HfCu2TeSeS (C2/m, No. 12) by r2SCAN shifted to the HSE06 gap -> calculated absorption onset relative to the band gap 0.25 eV, threshold energy for direct absorption of 10 per micrometer 2.06 eV, direct contribution to the absorption coefficient at 589 nm 13 per μm, maximum theoretical PV efficiency for a 0.5-micrometer-thick absorber (direct absorption only) 24.2 %
InScNa2Se4 (P2/m, No. 10) by r2SCAN shifted to the HSE06 gap -> calculated absorption onset relative to the band gap 0.33 eV, threshold energy for direct absorption of 10 per micrometer 2.70 eV, direct contribution to the absorption coefficient at 589 nm 3.4 per μm, maximum theoretical PV efficiency for a 0.5-micrometer-thick absorber (direct absorption only) 20.3 %
double perovskite RhZnLa2O6 by r2SCAN shifted to the HSE06 gap -> calculated absorption onset relative to the band gap 0.10 eV, threshold energy for direct absorption of 10 per micrometer 1.60 eV, maximum theoretical PV efficiency for a 0.5-micrometer-thick absorber (direct absorption only) 24.0 %
NpNa2SbTe4 (P2/m, No. 10) by r2SCAN+rVV10 shifted to the HSE06 gap -> calculated absorption onset relative to the band gap 0.53 eV, threshold energy for direct absorption of 10 per micrometer 2.42 eV, direct contribution to the absorption coefficient at 589 nm 3.1 per μm, maximum theoretical PV efficiency for a 0.5-micrometer-thick absorber (direct absorption only) 18.1 %
HfTb2Tl2Se6 (C2/m, No. 12) by r2SCAN+rVV10 shifted to the HSE06 gap (remark: 4f levels left out) -> calculated absorption onset relative to the band gap 0.87 eV, threshold energy for direct absorption of 10 per micrometer 3.09 eV, direct contribution to the absorption coefficient at 589 nm 0.00 per μm, maximum theoretical PV efficiency for a 0.5-micrometer-thick absorber (direct absorption only) 7.1 %
CeLaH2Se2 (P-6m2, No. 187) by r2SCAN shifted to the HSE06 gap -> calculated absorption onset relative to the band gap 0.18 eV, threshold energy for direct absorption of 10 per micrometer 4.87 eV, direct contribution to the absorption coefficient at 589 nm 0.00 per μm, maximum theoretical PV efficiency for a 0.5-micrometer-thick absorber (direct absorption only) 5.9 %
CdBiI (P21/m, No. 11) by r2SCAN+rVV10 shifted to the HSE06 gap -> calculated absorption onset relative to the band gap 0.40 eV, threshold energy for direct absorption of 10 per micrometer 2.02 eV, direct contribution to the absorption coefficient at 589 nm 19 per μm, maximum theoretical PV efficiency for a 0.5-micrometer-thick absorber (direct absorption only) 22.8 %
InNiSr3O6 (C2/c, No. 15) by r2SCAN+U shifted to the HSE06 gap -> calculated absorption onset relative to the band gap 0.18 eV, threshold energy for direct absorption of 10 per micrometer 3.39 eV, direct contribution to the absorption coefficient at 589 nm 0.00 per μm, maximum theoretical PV efficiency for a 0.5-micrometer-thick absorber (direct absorption only) 8.8 %
Na2NbF6 (P42/mnm) by r2SCAN shifted to the HSE06 gap -> calculated absorption onset relative to the band gap 5.42 eV, threshold energy for direct absorption of 10 per micrometer 8.00 eV, direct contribution to the absorption coefficient at 589 nm 0.00 per μm, maximum theoretical PV efficiency for a 0.5-micrometer-thick absorber (direct absorption only) 0.8 %
Bi3Mg6Sb (Cmc21, No. 36) by r2SCAN shifted to the HSE06 gap with spin–orbit coupling -> calculated absorption onset relative to the band gap 0.00 eV, threshold energy for direct absorption of 10 per micrometer 1.59 eV, direct contribution to the absorption coefficient at 589 nm 26 per μm, maximum theoretical PV efficiency for a 0.5-micrometer-thick absorber (direct absorption only) 8.3 %
BaAcNpN4 (I4mm) by r2SCAN shifted to the HSE06 gap with spin–orbit coupling -> calculated absorption onset relative to the band gap 0.13 eV, threshold energy for direct absorption of 10 per micrometer 1.72 eV, direct contribution to the absorption coefficient at 589 nm 13 per μm, maximum theoretical PV efficiency for a 0.5-micrometer-thick absorber (direct absorption only) 28.1 %
UMgTl2Se4 (P2/m, No. 10) by r2SCAN+rVV10 shifted to the HSE06 gap -> calculated absorption onset relative to the band gap 0.48 eV, threshold energy for direct absorption of 10 per micrometer 2.58 eV, direct contribution to the absorption coefficient at 589 nm 0.59 per μm, maximum theoretical PV efficiency for a 0.5-micrometer-thick absorber (direct absorption only) 15.3 %
Zn4TeSe2S (I-42m, No. 121) by r2SCAN shifted to the HSE06 gap -> calculated absorption onset relative to the band gap 0.09 eV, threshold energy for direct absorption of 10 per micrometer 3.73 eV, direct contribution to the absorption coefficient at 589 nm 0.00 per μm, maximum theoretical PV efficiency for a 0.5-micrometer-thick absorber (direct absorption only) 12.2 %
Li7Nb8O24 (P1) by r2SCAN shifted to the HSE06 gap -> calculated absorption onset relative to the band gap 0.09 eV, threshold energy for direct absorption of 10 per micrometer 5.31 eV, direct contribution to the absorption coefficient at 589 nm 0.00 per μm, maximum theoretical PV efficiency for a 0.5-micrometer-thick absorber (direct absorption only) 16.8 %
PdRuHf2Sb2 (I-42d, No. 122) by r2SCAN shifted to the HSE06 gap -> calculated absorption onset relative to the band gap 0.70 eV, threshold energy for direct absorption of 10 per micrometer 1.99 eV, direct contribution to the absorption coefficient at 589 nm 15 per μm, maximum theoretical PV efficiency for a 0.5-micrometer-thick absorber (direct absorption only) 17.0 %
NbYON2 (Pmc21, No. 26) by r2SCAN shifted to the HSE06 gap -> calculated absorption onset relative to the band gap 0.36 eV, threshold energy for direct absorption of 10 per micrometer 2.89 eV, direct contribution to the absorption coefficient at 589 nm 0.00 per μm, maximum theoretical PV efficiency for a 0.5-micrometer-thick absorber (direct absorption only) 9.9 %